Calculated properties

At the HSE06 level, W on Ga's site with added H near the interface of amorphous Al2O3 on β-Ga2O3(-201) (7.0 Å into the β-Ga2O3 from interface 1) (remark: one site in one model; this method missed its lab check) shows an isotropic W-183 hyperfine coupling of the atom with the most spin (charge state 0) of -159.4 MHz.